Relaxed structures from a DFT study of Mo at the Σ5 (310)[001] symmetric tilt grain boundary in bcc W

They can include metastable forms and reference structures, such as a clean host or a free molecule. Learned potentials proposed many of the starting structures, and made any amorphous part.

A bicrystal and its third vector (MoW129), relaxed in r2SCAN:
130
Lattice="7.9225 5.0106 0.001 -7.9225 5.0106 -0.0005 0.0026 0.0012 26.6762" pbc="T T T"
W -6.339 4.469 -0.001
W -3.17 4.469 -0.001
W -0.001 4.469 -0.001
W 3.168 4.469 0
W 6.337 4.469 0.001
W 0.374 1.503 1.229
W -4.379 6.514 1.229
W -1.21 6.513 1.229
W 1.959 6.513 1.23
W 5.128 6.513 1.23
W -4.454 3.509 2.148
W -1.285 3.509 2.148
W 1.884 3.509 2.149
W 5.053 3.509 2.15
W 0.299 8.519 2.149
W -6.03 5.496 3.165
W -2.862 5.496 3.165
W 0.308 5.496 3.166
W 3.476 5.496 3.165
W 6.646 5.496 3.165
W -2.859 2.508 4.177
W 0.31 2.508 4.177
W 3.479 2.508 4.178
W -1.274 7.518 4.178
W 1.894 7.518 4.178
W -4.448 4.506 5.164
W -1.279 4.507 5.165
W 1.89 4.506 5.166
W 5.059 4.506 5.166
W 0.306 9.517 5.166
W -1.276 1.497 6.163
W 1.893 1.497 6.164
W -2.86 6.508 6.164
W 0.309 6.508 6.164
W 3.478 6.508 6.164
W -2.86 3.505 7.176
W 0.309 3.506 7.176
W 3.478 3.505 7.178
W -1.276 8.516 7.177
W 1.893 8.516 7.177
W 0.305 0.496 8.176
W -4.448 5.508 8.175
W -1.279 5.508 8.175
W 1.891 5.507 8.175
W 5.059 5.506 8.176
W -1.275 2.495 9.161
W 1.895 2.496 9.164
W -2.859 7.506 9.163
W 0.309 7.506 9.163
W 3.48 7.505 9.162
W -6.029 4.519 10.173
W -2.861 4.519 10.174
W 0.308 4.519 10.175
W 3.48 4.515 10.18
W 6.645 4.517 10.177
W 0.299 1.494 11.189
W -4.454 6.505 11.192
W -1.288 6.509 11.193
W 1.884 6.504 11.187
W 5.054 6.505 11.189
W -4.379 3.497 12.107
W -1.211 3.5 12.107
W 1.957 3.501 12.109
Mo 5.136 3.501 12.114
W 0.381 8.512 12.108
W -6.336 5.546 13.337
W -3.167 5.536 13.337
W 0 5.548 13.336
W 6.337 5.547 13.337
W 3.163 5.554 13.342
W -5.125 3.503 14.567
W -1.956 3.5 14.568
W 1.21 3.501 14.567
W 4.385 3.505 14.556
W -0.371 8.515 14.567
W -0.298 1.496 15.485
W -5.049 6.509 15.482
W -1.883 6.509 15.482
W 1.286 6.508 15.486
W 4.456 6.507 15.487
W -6.643 4.521 16.501
W -3.474 4.521 16.501
W -0.306 4.521 16.501
W 2.865 4.52 16.497
W 6.031 4.519 16.5
W -1.892 2.498 17.513
W 1.277 2.498 17.513
W -3.476 7.509 17.511
W -0.308 7.509 17.513
W 2.861 7.509 17.514
W -0.303 0.499 18.5
W -5.056 5.51 18.5
W -1.888 5.51 18.501
W 1.281 5.51 18.501
W 4.45 5.509 18.501
W -3.476 3.508 19.499
W -0.307 3.508 19.498
W 2.862 3.508 19.498
W -1.891 8.519 19.499
W 1.278 8.519 19.499
W -1.891 1.5 20.512
W 1.278 1.5 20.513
W -3.475 6.511 20.512
W -0.306 6.511 20.513
W 2.862 6.51 20.513
W -5.056 4.509 21.51
W -1.887 4.509 21.51
W 1.282 4.509 21.51
W 4.45 4.509 21.511
W -0.303 9.52 21.511
W -3.476 2.51 22.498
W -0.307 2.51 22.498
W 2.862 2.51 22.498
W -1.892 7.521 22.499
W 1.277 7.521 22.499
W -6.643 5.498 23.511
W -3.474 5.498 23.511
W -0.305 5.498 23.511
W 2.864 5.498 23.511
W 6.033 5.498 23.511
W -5.051 3.511 24.526
W -1.881 3.511 24.526
W 1.288 3.511 24.527
W 4.457 3.511 24.527
W -0.297 8.522 24.527
W -0.372 1.505 25.445
W -5.125 6.516 25.446
W -1.957 6.516 25.447
W 1.212 6.516 25.446
W 4.382 6.516 25.446

A bicrystal and its third vector (MoW51), relaxed in r2SCAN:
52
Lattice="6.338 0 0.0014 -1.5845 5.0106 0.0001 0.0061 0.0027 26.6673" pbc="T T T"
W 0 4.473 -0.001
W 3.169 4.47 0.001
W 0.375 1.505 1.23
W 3.544 1.504 1.23
W 5.053 3.512 2.149
W 1.884 3.511 2.151
W 1.892 0.488 3.166
W 5.061 0.488 3.167
W 0.309 2.51 4.177
W 3.479 2.51 4.178
W -1.279 4.509 5.165
W 1.89 4.509 5.166
W 1.893 1.5 6.165
W 5.063 1.5 6.165
W 0.308 3.508 7.177
W 3.478 3.508 7.178
W 0.305 0.499 8.176
W 3.474 0.499 8.176
W 1.894 2.499 9.164
W 5.063 2.497 9.163
W 0.307 4.522 10.176
W 3.481 4.519 10.179
W 0.296 1.502 11.188
W 3.468 1.495 11.188
W 1.962 3.503 12.104
Mo 5.136 3.503 12.111
W 1.587 0.542 13.331
W 4.752 0.537 13.339
W 1.221 3.509 14.563
W 4.394 3.508 14.554
W -0.29 1.504 15.475
W 2.88 1.504 15.477
W -0.298 4.527 16.493
W 2.874 4.526 16.492
W 1.286 2.504 17.506
W 4.455 2.504 17.505
W 2.875 0.505 18.493
W 6.044 0.505 18.493
W -0.297 3.514 19.49
W 2.871 3.514 19.491
W 1.287 1.506 20.505
W 4.456 1.506 20.505
W 1.291 4.515 21.501
W 4.46 4.515 21.503
W -0.298 2.517 22.489
W 2.871 2.516 22.49
W 1.289 0.494 23.503
W 4.458 0.494 23.503
W 1.297 3.518 24.519
W 4.466 3.517 24.519
W -0.363 1.511 25.437
W 2.806 1.512 25.438

A bicrystal and its third vector (MoW25), relaxed in r2SCAN:
26
Lattice="3.169 0 0.0012 1.5845 5.0106 0.002 0.01 0.0076 26.6605" pbc="T T T"
W 3.167 4.47 0.003
W 3.541 1.503 1.232
W 1.877 3.509 2.153
W 1.883 0.486 3.168
W 3.47 2.509 4.181
W 1.881 4.508 5.169
W 1.883 1.499 6.166
W 3.467 3.507 7.182
W 0.297 0.499 8.179
W 1.886 2.499 9.165
W 3.471 4.521 10.185
W 3.458 1.501 11.189
Mo 1.965 3.505 12.106
W 1.581 0.545 13.333
W 1.233 3.518 14.552
W 2.888 1.514 15.468
W 2.883 4.535 16.484
W 1.296 2.512 17.498
W 2.885 0.514 18.487
W 2.884 3.522 19.483
W 1.3 1.515 20.499
W 4.47 4.524 21.495
W 2.882 2.524 22.483
W 1.299 0.502 23.498
W 1.305 3.524 24.512
W 2.811 1.519 25.432
